tetragonal Cu1 In4 Ni1 (space group P4/mmm, tetragonal), fixed NiAuIn4 cell / HSE06 (remark: without LO-TO splitting) / ω_max(Γ): 165 cm-1
trigonal Ge1 Si1 Sn1 (space group P-3m1, trigonal), under +1.8% shear between [11-20] and [1-100] / HSE06 (remark: without LO-TO splitting) / ω_max(Γ): 433 cm-1
monoclinic Al1 In3 P3 Sb1 (space group Cm, monoclinic) / PET-OMat-S+D3(BJ) (machine-learned potential) (remark: without LO-TO splitting) / ω_max(Γ): 405 cm-1
rhombohedral Mg1 O8 S2 Sr1 (space group R-3, rhombohedral) / r2SCAN (remark: without LO-TO splitting) / ω_max(Γ): 1178 cm-1
SrCuLaSe3 (space group P21/m) / PET-OMAD-S+D3(BJ) (machine-learned potential) (remark: without LO-TO splitting) / ω_max(Γ): 196 cm-1
tetragonal Al2 As1 Sb1 (space group I-42d, tetragonal), -1.2% (001) biaxial strain / r2SCAN (remark: without LO-TO splitting) / ω_max(Γ): 374 cm-1
L10 NbIr / LDA (remark: without LO-TO splitting) / ω_max(Γ): 210 cm-1
tetragonal N2 O1 Ti2 (space group I4/mmm, tetragonal) / SevenNet-0+D3(BJ) (machine-learned potential) (remark: without LO-TO splitting) / ω_max(Γ): 651 cm-1